{"formula": "SiO2 on Si0.75Ge0.25(001) strained to Si", "case": "Si dangling bond (backed by two Si and one Ge, a centre of the Pb family) near the interface, 0.9 Å into the Si0.75Ge0.25 from interface 1, total charge 0, reaction: Si-H + H2S → Si-SH + H2", "xc": "RPBE", "remark": "one path at one site in one model; the products have a lower arrangement; not checked against measurements", "relative energy of the final state (zero = neutral passivated site alone + H2S gas) [eV]": 1.71}